Computed values

1. NaSr2SiI (P4mm), -1% uniaxial strain along [001]: r2SCAN minimum optical phonon frequency ω_min at the Γ point (imaginary modes negative) 44.17 cm⁻¹
2. rhombohedral Ba2BiTaO6, +1% isotropic strain within the (0001) plane: PBE V/N 16.4 Å3/atom
3. Mg2Cd2ZnHgTe6 (P1): LDA direction-averaged hole mass m_h (harmonic mean) 0.197 m0, energy difference ΔE with respect to the C2 arrangement having 50% dissimilar-atom pairs 0.297 meV/atom
4. TaNbS5 (P1, #1): PBE (remark: doubtful: it includes the strain energy of another functional's geometry) heat of formation -0.74 eV atom⁻¹
5. Ge2Si2C (R3m): GFN1-xTB (tight binding) DOS near E_F (about ±0.2 eV) 0.148 states/eV per atom
6. K2NaGaAs2 (Ibam, #72), -1% isotropic strain within the (001) plane: PBEsol minimum optical phonon frequency ω_min at the Γ point (imaginary modes negative) 74.71 cm⁻¹
7. MgSnH3 (Cmcm, #63), P = 6 GPa: PBEsol V/N 10.7 Å3/atom
8. 9R lithium, +1% strain applied along the [0001] axis: MEAM (force field) minimum optical phonon frequency ω_min at the Γ point (imaginary modes negative) 101.3 cm⁻¹
9. CoNi3Si8 (Cmmm), -2% uniaxial strain along [001]: PBE V/N 13.1 Å3/atom
10. fresnoite-type Na2VP2O8: r2SCAN maximum spin magnetic moment on a single atom 1.050 μ_B
11. Cu2CdTiS4 (I-42m), -2.25% biaxial strain in the (110) plane: HSEsol theoretical electronic band gap 1.65 eV
12. Ge2STe (Cm), +1% biaxial strain in the (001) plane: PBEsol theoretical lowest direct bandgap 0.337 eV
13. Na3BiFe2O6 (C2/m, #12): PBE+U V/N 12.5 Å3/atom
14. AlBNAs (R3m), at 0.5 GPa: r2SCAN+rVV10 V/N 12.7 Å3/atom
15. Ag4InBi (P-6m2, #187), P = 8 GPa: AM05 V/N 18.7 Å3/atom
16. Li4RuCo3O8 (R-3m, #166): PBE heat of formation -1.42 eV atom⁻¹
17. double perovskite BYNO, +0.5% isotropic strain within the (111) plane: PET-MAD-S 1.6+D3(BJ) (machine-learned potential) energy relative to the unstrained structure 0.562 meV/atom, mean biaxial stress (tension positive) 1.213 GPa
18. ordered SrZr0.5Hf0.5O3 (Fm-3m, #225): r2SCAN V/N 14.1 Å3/atom
19. YScAuGa (P-43m, #215), +0.8% isotropic strain within the (001) plane: PBEsol V/N 20.5 Å3/atom
20. Ti3W3Ir2 (Pmm2, #25), +2.4% isotropic strain within the (001) plane: r2SCAN distance from titanium to the furthest atom in its first coordination sphere 3.150 Å, (001) out-of-plane strain -1.363 %
21. NbWO5 (I4mm, #107), P = 6 GPa: PBE DOS near E_F (about ±0.2 eV) 0.269 states/eV per atom
22. Al3B5As8 (Pm, #6): PBE heat of formation 0.12 eV atom⁻¹
23. ordered HgS0.5Se0.5 (P3m1, #156): PET-OMat-S (machine-learned potential) V/N 28.9 Å3/atom
24. ordered In0.5Al0.5P0.5As0.5 (Pmm2, #25), uniaxial ε_[100] = +2%, ε_⊥ = 0: PBEsol average nearest-neighbor distance 2.469 Å, shortest As nearest-neighbour distance 2.470 Å, distance from arsenic to the furthest atom in its first coordination sphere 2.621 Å